DFT results

compound & system & functional & remark & result \\
\hline
a-In–Ga–Zn–O with cation ratio In:Ga:Zn = 1:4:1 & Ga atom (bonded to 4 O; 3.75 Å from the defect) at an O vacancy holding one H (charge +1; as H on metal; the missing O was bonded to 1 In, 2 Ga and 1 Zn; nearest metals Ga at 1.8 Å, In at 2.3 Å, Ga at 2.8 Å, Zn at 2.9 Å and Zn at 3.2 Å) & r2SCAN & not checked against measurements; a learned potential made the glass; without the cell's charged background, about 0.2 eV higher per unit of positive charge; with the core hole its sign may differ & initial-state chemical shift of the Ga 1s binding energy from its mean in the defect-free film 0.05 eV; initial-state ΔBE(Ga 1s) vs. the same atom without the defect 0.23 eV \\
sapphire (Al2O3) & substitutional nickel impurity at the aluminum site, charge -1, spin 1, about C3 symmetry, nucleus: Al with 6 O at 1.81 to 1.99 Å, 3.21 Å from the atom with the most spin, mean of 3 alike & r2SCAN on HSE06 geometries & the isotropic part lacks core polarization & isotropic hyperfine parameter a for ²⁷Al -0.87 MHz; axial part b of the aluminum-27 hyperfine interaction (A∥ = A_iso + 2b) 0.51 MHz \\
InSb (F-43m) with Cd on 6.25% of the In sites (9.0×10²⁰ cm⁻³) & periodic array of neutral dopants, at the undoped r2SCAN+rVV10 lattice & r2SCAN & not checked against measurements & mean linear strain ε_lin if the fixed-cell constraint were released -0.112 %; relative change in lattice parameter per unit dopant concentration -1.25 Å^3; calculated E_g(strained) − E_g(unstrained) for the dopant-induced lattice strain alone 0.021 eV \\
CH3CHI on Me-amd-precovered Rh(111) (2.5 Me-amd/nm²) & 1.57 nm² cell, Me-amd: N,N'-dimethylacetamidinate & RPBE//rev-vdW-DF2 & the same calculation in rev-vdW-DF2 missed its lab check on clean surfaces & E_form (ref. CH4(g), HI(g), H2(g)) 3.78 eV \\